Simulation summary

## imidazole adsorbed on TiN(111), with a full layer of O in the places of the next N, and H on one O in three, 1.08 intact molecules per nm²
r²SCAN+rVV10 results
remark: an idealized termination
deformation energy of the surface: 0.14 eV
deformation energy of the adsorbate: 0.02 eV
interaction energy of the deformed adsorbate and surface: -0.95 eV
nonlocal dispersion term of the adsorption energy: -0.29 eV

## (111) slab in vacuum with 5 cation layers cleaved from bulk cubic HfO2 (space group P-43m), adsorbate density 2 H2O/44 Å² on each face
LDA on r²SCAN+rVV10 geometries results
remark: not checked against measurements; the film left that phase as it relaxed, and what it became depends on the search
excess energy per surface area (mean of both faces, relative to the crystal and free H2O at 0 K): 0.109 J/m²
energy relative to the bulk monoclinic (P21/c) phase and free H2O at 0 K: 157.9 meV per cation

## amorphous In-Ga-Zn oxide (In:Ga:Zn = 2:2:1), O atom (of a hydroxyl; neighbours In at 2.17 Å (which has 6 O), In at 2.26 Å (5 O), In at 2.46 Å (6 O); H at 0.988 Å; 0.99 Å from the defect) at interstitial H (charge -1; as a hydroxyl; nearest metals Zn at 2.5 Å, In at 2.6 Å, In at 2.6 Å, Zn at 2.9 Å and Ga at 3.0 Å)
r2SCAN meta-GGA results
remark: not checked against measurements; a learned potential made the glass; metals trap two of the electrons, and in HSE06 such forms are almost never as stable as charge +1; includes a lasting rearrangement of the glass; without the cell's charged background, about 0.2 eV higher per unit of positive charge; with the core hole its sign may differ
initial-state O 1s binding-energy shift (relative to its element's mean in the defect-free film): 0.36 eV
initial-state O 1s binding-energy shift (relative to the same atom without the defect): 1.00 eV

## 4H-SiC (P6_3mc, #186), P at an interstitial site (P_i), 4H, q = +1, n_def = 1×10²⁰ cm⁻³, without phonon-carrier scattering, isotropic average
PBEsol (partly with r²SCAN force constants) + T-matrix and Boltzmann transport results
remark: the same calculation in r2SCAN missed its lab check on dopants that give free carriers; the defect's scattering is probably a little low; from a small supercell, whose images affect the defect strongly
lattice thermal conductivity at 200 K: 234 W/(m K)
lattice thermal conductivity at 400 K: 109 W/(m K)
lattice thermal conductivity at 600 K: 76.9 W/(m K)

## polar Pca2₁ phase of ZrO2 with 6.25 cat.% Y and compensating vacancies on 1.56% of O sites, (001) film biaxially strained by +2%, one Zr30Y2O63 SQS, P reversal in 32 f.u., lowest path found, path unconstrained
r2SCAN meta-GGA results
remark: not checked against measurements; the path passes a structure below both polar states
switching barrier: 5.9 meV per formula unit

## bare Cu(111), H2O adsorbed on a full inhibitor layer of pyridine (bound by pyridine → C5H4N* + ½ H2; 4.7 per nm²), 1.48 nm² cell
r²SCAN+rVV10 results
remark: this method missed its lab check on layers' densities and losses
molecular adsorption energy (negative if bound): -0.36 eV

## β-Ga2O3 (C2/m, #12), Ga vacancy (V_Ga), Ga site with O coordination number 4 and average bond distance 1.84 Å, supercell moment 1 μB for charge -2, 0 μB for charge -3, metastable atomic arrangement for charge -2
DD-r²SCAN results
remark: one charge is never the lowest (negative U); the carrier changes its orbital on the way; such barriers missed their lab check, and real ones can be far lower
classical capture barrier from the configuration-coordinate curves (electron capture at charge -2): 0.32 eV
Marcus capture barrier (electron capture at charge -2): 0.43 eV

## the reaction Rh(CH2CHCH2)(CO)2* → Rh(CH2CHCH2)(CO)* + CO* on Si-terminated MnP-type RhSi(011) (axes b < a < c)
harmonic transition-state theory on r²SCAN+rVV10//rev-vdW-DF2 results
remark: the same calculation in rev-vdW-DF2 missed its lab check on barriers
log10 of the forward rate constant in s⁻¹ (200 °C): 7.6
log10 of the forward rate constant in s⁻¹ (300 °C): 8.6
log10 of the forward rate constant in s⁻¹ (400 °C): 9.4
log10 of the backward rate constant in s⁻¹ (300 °C, per site at unit coverages): 5.9
log10 of the reaction probability per collision from the gas (300 °C): 0.0

## quartz (SiO2) (P3_221, #154), P dopant on an O site (P_O), total magnetization (μB): 1 for q = 0, 0 for q = -1
HSE06 hybrid DFT results
mass-weighted displacement ΔQ between the charge states (0/-1): 1.82 amu^½ Å
largest displacement of an atom between the charge states (0/-1): 0.13 Å

## bare W(110) versus amorphous Si3N4 with surface densities of 4.3 nm⁻² NH2 and 4.3 nm⁻² NH, initial uptake of MoF6 after the inhibitor acetic acid (100 Pa; a full layer wherever it stays), precursor pressure at the surface 10 Pa
transition-state theory on rev-vdW-DF2//r²SCAN+rVV10 (no better than guessing on published processes) results
remark: this method missed its lab check on sticking probabilities; first steps on ideal surfaces, not a film's selectivity; one patch of a glass that a learned potential made; the limits are for a further step that takes 1 s or no time; the slab has a lower form; this approach missed its lab check on selectivity; uptake on W(110) may be too low
lower limit of log10 of the uptake rate on W(110) over that on Si3N4 (250 °C): -18.5
lower limit of log10 of the uptake rate on W(110) over that on Si3N4 (400 °C): -14.2
upper limit of log10 of the uptake rate on W(110) over that on Si3N4 (250 °C): 11.1
upper limit of log10 of the uptake rate on W(110) over that on Si3N4 (400 °C): -10.2

## initially bare Ge(100), with buckled dimers (p(2×2)), after adsorbing 3.1 O per nm², reaction O(g) → O(surface), 1.28 nm² cell
r²SCAN+rVV10 results
remark: this method missed its lab check on metals; a rebuilt layer, which a real surface needn't reach
mean reaction energy (from zero up to this coverage): -5.47 eV

## an isolated pair of neutral Sc and Rb atoms, lowest electronic state found, spin-unrestricted
scalar-relativistic LDA results
remark: unlike r2SCAN's
net number of unpaired spins (0.9 Å apart): 2
net number of unpaired spins (1.1 Å apart): 4
net number of unpaired spins (1.2 Å apart): 2